Computed values

| compound | system | method | mean Zr–C bond distance [Å] | nearest C–H distance between neighboring molecules [Å] | shortest intermolecular carbon–carbon contact distance [Å] | shortest intermolecular hydrogen–hydrogen contact distance [Å] |
|---|---|---|---|---|---|---|
| solid Zr(C5Me5)2H2 | molecular crystal, space group P21212, 8 formula units per primitive cell | rev-vdW-DF2 | 2.521 | 2.58 | 3.24 | 2.25 |